DFT results

Crystal & Space group & System & Functional & Result \\
\hline
Mg2PdH4 & I4/mmm & - & SOGGA11 & elastic stiffness constant C33 162.7 GPa; elastic stiffness constant C44 37.54 GPa; νH 0.258; polycrystalline longitudinal elastic wave velocity vl 5.444 km s⁻¹; polycrystalline shear wave velocity 3.108 km s⁻¹; Debye temperature derived from elastic moduli 487.6 K \\
AgZrPd2 & P63/mmc & - & HSE06 & elastic stiffness constant C33 211.0 GPa; elastic stiffness constant C44 19.66 GPa; νH 0.402; polycrystalline longitudinal elastic wave velocity vl 4.383 km s⁻¹; polycrystalline shear wave velocity 1.773 km s⁻¹; Debye temperature derived from elastic moduli 228.3 K \\
Ca₂PH & #129 & - & HSE06 & elastic stiffness constant C33 156.3 GPa; elastic stiffness constant C44 32.10 GPa; νH 0.215; polycrystalline longitudinal elastic wave velocity vl 6.554 km s⁻¹; polycrystalline shear wave velocity 3.949 km s⁻¹; Debye temperature derived from elastic moduli 487.2 K \\
BaMgPF & #129 & - & r2SCAN+rVV10 & elastic stiffness constant C33 72.08 GPa; elastic stiffness constant C44 33.47 GPa; νH 0.247; polycrystalline longitudinal elastic wave velocity vl 4.944 km s⁻¹; polycrystalline shear wave velocity 2.864 km s⁻¹; Debye temperature derived from elastic moduli 338.7 K \\
KInCl₃ & #148 & - & LDA & elastic stiffness constant C33 19.15 GPa; elastic stiffness constant C44 3.75 GPa; νH 0.415; polycrystalline longitudinal elastic wave velocity vl 3.051 km s⁻¹; polycrystalline shear wave velocity 1.164 km s⁻¹; Debye temperature derived from elastic moduli 128.9 K \\
CsKZn2P2 & P-3m1 & on the lattice of CsKZn2As2 & PBEsol & elastic stiffness constant C33 42.55 GPa; elastic stiffness constant C44 15.03 GPa; νH 0.157; polycrystalline longitudinal elastic wave velocity vl 3.932 km s⁻¹; polycrystalline shear wave velocity 2.507 km s⁻¹; Debye temperature derived from elastic moduli 270.7 K \\
Pu₃Ge & #99 & - & PBEsol & elastic stiffness constant C33 89.66 GPa; elastic stiffness constant C44 64.43 GPa; largest local magnetic moment (spin contribution) 4.612 μ_B; νH 0.247; polycrystalline longitudinal elastic wave velocity vl 2.750 km s⁻¹; polycrystalline shear wave velocity 1.595 km s⁻¹ \\
Ge₃SeTe₂ & #156 & - & PBEsol & elastic stiffness constant C33 54.92 GPa; elastic stiffness constant C44 40.21 GPa; νH 0.210; polycrystalline longitudinal elastic wave velocity vl 3.795 km s⁻¹; polycrystalline shear wave velocity 2.299 km s⁻¹; Debye temperature derived from elastic moduli 260.0 K \\
strontium thioaluminate & #97 & - & HSE06 & elastic stiffness constant C33 126.3 GPa; elastic stiffness constant C44 23.83 GPa; νH 0.240; polycrystalline longitudinal elastic wave velocity vl 5.039 km s⁻¹; polycrystalline shear wave velocity 2.945 km s⁻¹; Debye temperature derived from elastic moduli 338.8 K \\
Mg₃Al₂O₆ & #160 & - & PBEsol & elastic stiffness constant C33 278.4 GPa; elastic stiffness constant C44 51.39 GPa; νH 0.346; polycrystalline longitudinal elastic wave velocity vl 8.496 km s⁻¹; polycrystalline shear wave velocity 4.118 km s⁻¹; Debye temperature derived from elastic moduli 628.9 K \\
WMo₂SnSe₈ & #156 & - & r2SCAN+D3(BJ) & elastic stiffness constant C33 45.64 GPa; elastic stiffness constant C44 10.16 GPa; νH 0.258 \\
Sc2Rh4ZnAl & P4/mmm & - & r2SCAN & elastic stiffness constant C33 281.2 GPa; elastic stiffness constant C44 80.53 GPa; νH 0.299; polycrystalline longitudinal elastic wave velocity vl 5.801 km s⁻¹; polycrystalline shear wave velocity 3.106 km s⁻¹; Debye temperature derived from elastic moduli 420.7 K \\
Sc4NiPd2Zn & R-3m & - & r2SCAN & elastic stiffness constant C33 165.8 GPa; elastic stiffness constant C44 27.76 GPa; νH 0.362; polycrystalline longitudinal elastic wave velocity vl 4.994 km s⁻¹; polycrystalline shear wave velocity 2.321 km s⁻¹; Debye temperature derived from elastic moduli 299.8 K \\
Mg₃Pt₂In₂ & #166 & - & HSE06 & elastic stiffness constant C33 148.3 GPa; elastic stiffness constant C44 24.24 GPa; νH 0.365; polycrystalline longitudinal elastic wave velocity vl 3.907 km s⁻¹; polycrystalline shear wave velocity 1.801 km s⁻¹; Debye temperature derived from elastic moduli 225.8 K \\
La₂Ni₃MnGe₄ & #115 & - & r2SCAN & elastic stiffness constant C33 158.1 GPa; elastic stiffness constant C44 70.39 GPa; largest local magnetic moment (spin contribution) 3.818 μ_B; νH 0.283; polycrystalline longitudinal elastic wave velocity vl 4.910 km s⁻¹; polycrystalline shear wave velocity 2.702 km s⁻¹ \\
MgIn₂SnN₄ & #121 & with the lattice vectors of MgIn₂GeN₄ & r2SCAN & elastic stiffness constant C33 205.9 GPa; elastic stiffness constant C44 93.69 GPa; νH 0.375; polycrystalline longitudinal elastic wave velocity vl 6.330 km s⁻¹; polycrystalline shear wave velocity 2.829 km s⁻¹; Debye temperature derived from elastic moduli 397.8 K \\
Ir4Mg3Si & I4/mmm & - & r2SCAN & elastic stiffness constant C33 292.0 GPa; elastic stiffness constant C44 106.1 GPa; νH 0.265; polycrystalline longitudinal elastic wave velocity vl 5.073 km s⁻¹; polycrystalline shear wave velocity 2.869 km s⁻¹; Debye temperature derived from elastic moduli 394.2 K \\
TiPd₅Si & #123 & - & PBEsol & elastic stiffness constant C33 300.6 GPa; elastic stiffness constant C44 86.54 GPa; νH 0.318; polycrystalline longitudinal elastic wave velocity vl 5.601 km s⁻¹; polycrystalline shear wave velocity 2.892 km s⁻¹; Debye temperature derived from elastic moduli 393.7 K \\
Sc₂Ag₂Cu₂MgIn & #115 & with the lattice vectors of Sc₂Ag₂Cu₂InGa & r2SCAN & elastic stiffness constant C33 138.6 GPa; elastic stiffness constant C44 67.07 GPa; νH 0.330; polycrystalline longitudinal elastic wave velocity vl 4.876 km s⁻¹; polycrystalline shear wave velocity 2.455 km s⁻¹; Debye temperature derived from elastic moduli 319.5 K \\
LaYCu₂O₄ & #164 & - & PBEsol & elastic stiffness constant C33 239.0 GPa; elastic stiffness constant C44 11.23 GPa; νH 0.387; polycrystalline longitudinal elastic wave velocity vl 5.421 km s⁻¹; polycrystalline shear wave velocity 2.327 km s⁻¹; Debye temperature derived from elastic moduli 308.0 K \\
Zr₃Pt₄Sb₄ & #121 & - & r2SCAN & elastic stiffness constant C33 180.0 GPa; elastic stiffness constant C44 57.91 GPa; νH 0.312; polycrystalline longitudinal elastic wave velocity vl 4.398 km s⁻¹; polycrystalline shear wave velocity 2.299 km s⁻¹; Debye temperature derived from elastic moduli 268.4 K \\
Mg₂Zn₅S₇ & #160 & - & PBEsol & elastic stiffness constant C33 132.8 GPa; elastic stiffness constant C44 20.83 GPa; νH 0.331; polycrystalline longitudinal elastic wave velocity vl 5.519 km s⁻¹; polycrystalline shear wave velocity 2.774 km s⁻¹; Debye temperature derived from elastic moduli 340.5 K \\
TiAg₂Al & #123 & - & r2SCAN & elastic stiffness constant C33 134.1 GPa; elastic stiffness constant C44 77.69 GPa; largest local magnetic moment (spin contribution) 1.061 μ_B; νH 0.316; polycrystalline longitudinal elastic wave velocity vl 4.965 km s⁻¹; polycrystalline shear wave velocity 2.575 km s⁻¹ \\
HfCr₆P₄ & #187 & - & r2SCAN & elastic stiffness constant C33 306.1 GPa; elastic stiffness constant C44 131.1 GPa; νH 0.318; polycrystalline longitudinal elastic wave velocity vl 6.923 km s⁻¹; polycrystalline shear wave velocity 3.578 km s⁻¹; Debye temperature derived from elastic moduli 517.0 K \\
Pb₅MgSe₃S₃ & #123 & - & PBEsol & elastic stiffness constant C33 128.1 GPa; elastic stiffness constant C44 14.79 GPa; νH 0.279; polycrystalline longitudinal elastic wave velocity vl 3.541 km s⁻¹; polycrystalline shear wave velocity 1.961 km s⁻¹; Debye temperature derived from elastic moduli 219.5 K \\
BaLa₅Se₈ & #82 & with the lattice vectors of BaLa₅S₈ & r2SCAN & elastic stiffness constant C33 188.1 GPa; elastic stiffness constant C44 40.98 GPa; νH 0.300; polycrystalline longitudinal elastic wave velocity vl 4.832 km s⁻¹; polycrystalline shear wave velocity 2.582 km s⁻¹; Debye temperature derived from elastic moduli 294.4 K \\
Pt2Pb5 & R-3m & - & PBEsol & elastic stiffness constant C33 78.94 GPa; elastic stiffness constant C44 25.13 GPa; νH 0.387; polycrystalline longitudinal elastic wave velocity vl 2.692 km s⁻¹; polycrystalline shear wave velocity 1.157 km s⁻¹; Debye temperature derived from elastic moduli 130.7 K \\
ZrPd & #129 & with the lattice vectors of NbPd & r2SCAN & elastic stiffness constant C33 311.1 GPa; elastic stiffness constant C44 91.65 GPa; νH 0.365 \\
CdMg₅S₆ & #156 & - & r2SCAN & elastic stiffness constant C33 102.7 GPa; elastic stiffness constant C44 17.70 GPa; νH 0.349; polycrystalline longitudinal elastic wave velocity vl 5.867 km s⁻¹; polycrystalline shear wave velocity 2.829 km s⁻¹; Debye temperature derived from elastic moduli 332.6 K \\
Y4BiS3 & I4/mmm & - & HSEsol & elastic stiffness constant C33 235.0 GPa; elastic stiffness constant C44 27.14 GPa; νH 0.282; polycrystalline longitudinal elastic wave velocity vl 5.017 km s⁻¹; polycrystalline shear wave velocity 2.766 km s⁻¹; Debye temperature derived from elastic moduli 322.4 K \\
calcium zinc oxysulfide & #186 & - & PBEsol & elastic stiffness constant C33 106.8 GPa; elastic stiffness constant C44 34.16 GPa; νH 0.300; polycrystalline longitudinal elastic wave velocity vl 5.779 km s⁻¹; polycrystalline shear wave velocity 3.091 km s⁻¹; Debye temperature derived from elastic moduli 399.8 K \\
BaLa₅S₈ & #82 & - & HSE06 & elastic stiffness constant C33 115.3 GPa; elastic stiffness constant C44 32.59 GPa; νH 0.349; polycrystalline longitudinal elastic wave velocity vl 4.438 km s⁻¹; polycrystalline shear wave velocity 2.137 km s⁻¹; Debye temperature derived from elastic moduli 246.4 K \\